Simulation summary

crystal & space group & system & functional & remark & minimum aluminum-nitrogen bond length at the dislocation core [Å] & longest Al–N bond length in the core [Å] & N–N bond distance in the core [Å] & Al–Al bond distance in the core [Å] \\
\hline
aluminum nitride & P6$_{3}$mc & perfect screw dislocation on the (0001) basal plane, Burgers vector 1/3⟨11-20⟩, line along ⟨11-20⟩, core structure: glide set, reconstructed with a double period, dipole array with cores 15 Å apart & r2SCAN meta-GGA & not checked against measurements & 1.83 & 2.02 & 1.62 & 2.64 \\